compound	symmetry	system	theory	remark	result
cubic Al7Cu	Fm-3m, #225	silver at the copper position, 12.5% Ag doping	DFT-PBEsol	doubtful: the k-mesh, or the interpolation on it, may be too coarse	density of states within about 0.4 eV of the Fermi level 0.376 states/eV per atom
monoclinic CdCu2GeSSe3(0 1 0) surface	Cm, #8	4.0 Å thin film	DFT (r2SCAN)	-	ionization energy 5.78 eV